DFT results

At the PBEsol level, Ni4CuAl5 (P4/mmm) shows a density of states within about 0.2 eV of the Fermi energy of 0.372 states/eV per atom, a GH of 72.25 GPa, an E_VRH of 189.2 GPa, a C11 of 207.3 GPa, a C12 of 143.1 GPa and a C13 of 144.2 GPa.
According to PBEsol, the (100) surface of CaRhGeSi2 (I4mm) (6.2 Å film) (remark: doubtful) has a density of states within about 0.2 eV of the Fermi energy of 0.427 states/eV per atom.
At the HISS level, an Ir(11-20) slab (R-3m, rhombohedral) (10.8 Å slab) shows a density of states within about 0.2 eV of the Fermi energy of 0.742 states/eV per atom.
At the HSEsol level, the (001) surface of Mg8PdAu2 (Immm) (18.7 Å film) shows a density of states within about 0.2 eV of the Fermi energy of 0.345 states/eV per atom.
According to LDA, RhTi2S4 (C2/m, monoclinic) has a density of states within about 0.2 eV of the Fermi energy of 0.531 states/eV per atom.
At the PBEsol level, a CuCo2Ru3(010) slab (Amm2, orthorhombic) (3.9 Å slab) shows a density of states within about 0.2 eV of the Fermi energy of 1.404 states/eV per atom, a spin polarisation near the Fermi level of -3.73 % and a largest atomic spin magnetic moment of 1.660 μ_B.
According to PBEsol, the (100) surface of Y2Au2Bi (P4/mbm) (3.9 Å film) has a density of states within about 0.2 eV of the Fermi energy of 0.634 states/eV per atom.
At the optB88-vdW level, an AgPd4Ca5(110) slab (P4/mmm, tetragonal) (9.9 Å slab) shows a density of states within about 0.2 eV of the Fermi energy of 0.365 states/eV per atom.
According to HSE06, a fluorite-type Sn2Pt(311) slab (7.8 Å slab) has a density of states within about 0.2 eV of the Fermi energy of 0.332 states/eV per atom.
According to PBEsol, a Co5Se8(001) slab (F-43m, cubic) (14.5 Å slab) has a density of states within about 0.2 eV of the Fermi energy of 0.641 states/eV per atom.
According to PBEsol, a (110)-oriented slab of SnPtSc (~9 Å thick) has a density of states within about 0.2 eV of the Fermi energy of 0.756 states/eV per atom.
According to r2SCAN, a BiIn5Ag2Ni2(11-20) slab (P3m1, trigonal) (4.5 Å slab) (remark: doubtful) has a density of states within about 0.2 eV of the Fermi energy of 0.485 states/eV per atom.
At the HISS level, the (001) surface of Ni2Cu (I41/amd) (10.5 Å film) shows a density of states within about 0.2 eV of the Fermi energy of 0.208 states/eV per atom and a largest atomic spin magnetic moment of 0.953 μ_B.
According to r2SCAN, a (11-20)-oriented slab of VTi2WC4 (≈8 Å thick, Ti → Ta substitution at the outermost Ti sites) has a density of states within about 0.2 eV of the Fermi energy of 0.429 states/eV per atom.
According to PBEsol, Cr2WTa (Fm-3m, cubic) has a density of states within about 0.2 eV of the Fermi energy of 0.587 states/eV per atom, an average Fermi velocity of 5.106 10⁵ m/s, a GH of 111.9 GPa, an E_VRH of 294.9 GPa, a C11 of 483.6 GPa and a C12 of 164.0 GPa.
According to r²SCAN+D3(BJ), GaAuMg6 (I4/mmm, tetragonal) has a density of states within about 0.2 eV of the Fermi energy of 0.325 states/eV per atom.
According to r2SCAN, a Rh3Ru(311) slab (Pm-3m, cubic) (9.1 Å slab) has a density of states within about 0.2 eV of the Fermi energy of 1.480 states/eV per atom.
At the PBEsol level, Pt4Rh4W (I4/mmm, tetragonal) shows a density of states within about 0.2 eV of the Fermi energy of 0.943 states/eV per atom, a GH of 148.6 GPa, an E_VRH of 383.1 GPa, a C11 of 520.3 GPa, a C12 of 158.0 GPa and a C13 of 231.7 GPa.
At the SG4 level, the (100) surface of Mg5HfAu6 (C2/m) (20.9 Å film) shows a density of states within about 0.2 eV of the Fermi energy of 0.389 states/eV per atom.
At the r²SCAN+SOC level, a TaZrHf2Si2(110) slab (Fmm2, orthorhombic) (8.9 Å slab) shows a density of states within about 0.2 eV of the Fermi energy of 0.799 states/eV per atom.
According to HSE06, a free-standing 2D crystal of NiSe (P-3m1, trigonal) (1 monolayer) has a density of states within about 0.2 eV of the Fermi energy of 0.509 states/eV per atom.
According to PBEsol, a Ni4PtFeMn4(110) slab (P4/m, tetragonal) (14.1 Å slab) has a density of states within about 0.2 eV of the Fermi energy of 0.757 states/eV per atom, a spin polarisation near the Fermi level of -38.98 % and a largest atomic spin magnetic moment of 3.907 μ_B.
At the HSE06 level, a (100)-oriented slab of IrY2Si2 (around 13 Å in thickness, indices relative to the ordered structure's axes, outermost Y exchanged for La) shows a density of states within about 0.2 eV of the Fermi energy of 0.441 states/eV per atom.
According to r2SCAN, the (10-10) surface of ScPt3Al2 (P63/mmc) (7.4 Å film) has a density of states within about 0.2 eV of the Fermi energy of 0.650 states/eV per atom.
At the r²SCAN+rVV10 level, a Cr2Ti2C3N(11-20) slab (R-3m, rhombohedral) (5.9 Å slab) shows a density of states within about 0.2 eV of the Fermi energy of 0.525 states/eV per atom.
According to r2SCAN, Hf2Ti4In2C (I4/mmm) has a density of states within about 0.2 eV of the Fermi energy of 0.886 states/eV per atom.
According to LDA, a PdNb(100) slab (C2/m, monoclinic) (18.1 Å slab) has a density of states within about 0.2 eV of the Fermi energy of 0.879 states/eV per atom.
According to rVV10, a ZnTi2N(001) slab (Cmcm, orthorhombic) (6.2 Å slab) has a density of states within about 0.2 eV of the Fermi energy of 0.785 states/eV per atom.
According to r2SCAN, an Ir2TiScLa(100) slab (I-4m2, tetragonal) (4.3 Å slab) has a density of states within about 0.2 eV of the Fermi energy of 0.875 states/eV per atom.
At the HSE06 level, a (10-10)-oriented slab of SrBa (≈11 Å thick, Ba → Eu substitution at the outermost Ba sites) shows a density of states within about 0.2 eV of the Fermi energy of 0.985 states/eV per atom, a spin polarisation near the Fermi level of 5.64 % and a largest atomic spin magnetic moment of 7.300 μ_B.
According to PBEsol, the (100) surface of EuPdGe3 (I4mm) (4.4 Å film) has a density of states within about 0.2 eV of the Fermi energy of 1.138 states/eV per atom, a spin polarisation near the Fermi level of 41.96 % and a largest atomic spin magnetic moment of 6.760 μ_B.
At the r2SCAN level, a (110)-oriented slab of AlRhRuNb (≈8 Å thick, Al → Ga substitution at the outermost Al sites) shows a density of states within about 0.2 eV of the Fermi energy of 0.552 states/eV per atom.